DFT results

Zn6SeTe5 (C2), (100) surface, 19.1 Å film
functional: HSE06@PBE
calculated minimum direct band gap: 2.317 eV

orthorhombic Zn3S2Se (Imm2), Zn-site Cd (Cd_Zn) (next to 2 S and 2 Se), substituted fraction x = 1/15
functional: GGA-PBEsol
substitution energy: 0.47 eV

rock-salt MgO, (001) slab, slab thickness = 4.2 Å
functional: GGA-PBE
E_vac − E_VBM: 5.28 eV
experimental value: MgO (Fm-3m): ionisation energy 9.1 eV (UPS)

CdCl2-type CoCl2
functional: LDA+U
net magnetic moment μ: 1.00 μB per atom

cubic ordered In0.25Ga0.75Sb (P-43m)
functional: PET-MAD-S 1.6 (machine-learned potential)
Hill-averaged shear modulus GH: 25.71 GPa
modulus of elasticity (Hill average): 64.94 GPa
maximum zone-centre vibrational frequency of the computational cell: 209.7 1/cm
E_mix (ref. InSb and GaSb, both F-43m): 16.86 meV atom⁻¹
Voigt-Reuss-Hill Poisson ratio ν_VRH: 0.263
Vickers hardness HV from an empirical formula: 3.883 GPa

orthorhombic LaMnSi2 (lanthanum manganese silicide) (Cmcm), (001) slab, slab thickness = 6.0 Å
functional: GGA-PBEsol
net magnetic moment μ: 0.61 μB per atom

tetragonal Li4SrN2 (lithium strontium nitride) (I4_1/amd)
functional: WC
stiffness matrix element C13: 26.14 GPa
stiffness matrix element C33: 119.1 GPa
stiffness matrix element C44: 23.89 GPa
Voigt-Reuss-Hill Poisson ratio ν_VRH: 0.267
polycrystalline longitudinal sound velocity: 6.418 km s⁻¹
vt (polycrystal): 3.618 km s⁻¹

tetragonal InAg intermetallic (P4/mmm)
functional: PW91
average DOS within approximately ±0.4 eV of the Fermi level: 0.346 states/eV per atom

BaSrTiZrO6 (F-43m), Bi substituting for Ti, 1 in 4
functional: GGA-PBEsol
remark: doubtful
net magnetic moment of the simulation cell (spin only): 0.406 μB
max. atomic spin moment ms: 0.089 μB

orthorhombic Fe3Co intermetallic (Cmmm)
functional: r²SCAN
average DOS within approximately ±0.2 eV of the Fermi level: 0.441 states/eV per atom
average Fermi velocity: 4.996 10⁵ m/s
near-EF spin polarization: -41.25 %
max. atomic spin moment ms: 2.808 μB

rhombohedral Ag (R-3m), (0001) slab, slab thickness = 14.2 Å
functional: PW91
average DOS within approximately ±0.2 eV of the Fermi level: 0.288 states/eV per atom

GeSi3 (P2/m)
functional: GGA-PBE
calculated minimum direct band gap: 0.500 eV

trigonal K2Pb7 intermetallic (P-3m1)
functional: PET-OMAD-S (machine-learned potential)
remark: doubtful: it relaxed to a cell whose proportions differ from the given one's by over 8%
V/N: 34.4 A^3/atom

tetragonal HfZr2SiO8 (I-4), neutral Zr vacancy (V_Zr) (4-fold site), periodic cell with 24 atoms
functional: PBE0@PBE
calculated widest gap in the density of states around EF: 4.042 eV
calculated highest occupied to lowest unoccupied eigenvalue gap: 1.740 eV
net magnetic moment of the simulation cell (spin only): 4 μB
max. atomic spin moment ms: 0.399 μB

Sr2MgB2S6 (C2/m), (100) surface, 4.8 Å film
functional: GGA-PBE
E_vac − E_VBM: 3.92 eV

MgNiO2 (C2/m), neutral Ni vacancy (site 2 of 2), 24-atom cell
functional: r2SCAN+rVV10
calculated widest gap in the density of states around EF: 0.866 eV
calculated highest occupied to lowest unoccupied eigenvalue gap: 0.000 eV

SnPtS2Se2, two-dimensional structure
functional: HSEsol
EA: 4.52 eV

Hf5ZrNi3Pt3Ge6 (Pmm2)
functional: r²SCAN
V/N: 17.9 A^3/atom

tetragonal SiS2, (110) slab, slab thickness = 9.7 Å
functional: LDA
remark: doubtful: it includes the strain energy of another functional's geometry
surface energy σ: 0.81 J m⁻²

HfTe2 (P-3m1), sheet, 2 layers
functional: LDA
work function: 4.96 eV

tetragonal In5AlN6 (indium aluminum nitride) (P-4m2)
functional: GGA-PBEsol
lattice constant a: 3.449 Å
length of lattice vector c: 14.68 Å

wurtzite CuCl
functional: rSCAN
calculated minimum direct band gap: 1.035 eV
experimental value: CuCl (sphalerite, F-43m): band gap 3.4 eV (4.2 K, direct)

tetragonal ordered RbCl0.5Br0.5 (P4/mmm)
functional: GGA-PBE
V/N: 34.4 A^3/atom

monoclinic ZrSe3 (zirconium selenide) (P2_1/m), two-dimensional structure, layer count 1
functional: LDA
E_vac − E_VBM: 5.43 eV